DFT results

We ran HSE06 on Li₂₄(PO₃)(PO₄)₇ (#8) and found that its computed electronic band gap is 6.28 eV.
We ran r²SCAN with independent particles and r²SCAN's gap on SrGaSbO (#160) and found that its ε_∞ (IPA) is 8.47 and its variation of the optical absorption onset with polarisation is 1.46 eV.
When Na₄SnO₃ (#9) is calculated with r²SCAN+rVV10, the quadrupolar splitting (QS) of tin-119 is 1.42 mm/s.
We ran r²SCAN+rVV10 on PtGeSe (#198) and found that its maximum electron or hole effective mass over all directions is 0.67 m0.